Computed values

Task: estimate the r2SCANh result for TiSnWO6 [Pna21].
Answer: mean atomic volume 13.1 Å3/atom